Computed values

GGA-PBEsol run on bare α-quartz SiO2(0001), closed by siloxane bridges, band of the Hf-Cl stretch of Cl bonded to Hf (one mode per cell) at the reacting site after the step HfCl4 → HfCl3* + Cl*, lateral cell size 1.4 nm² (remark: such values missed their lab check in r2SCAN+rVV10; the product may have lower forms) finished: harmonic wavenumber = 387 1/cm
HSE06 at r2SCAN's lattice run on silicon-I, Au-F pair (Au_Si–Fᵢ), charge +1, Cs but nearly C3v symmetry, local vibrational mode: the only one found about its light atoms, mainly a stretch of Si-F (remark: further local modes may be missing) finished: harmonic frequency calculated in the 64-atom host supercell with one k-point = 818 1/cm